Computed values

TaW₂ (I4/mmm)
functional: PET-OMAD-S (machine-learned potential)
volume: 16.3 Å³ per atom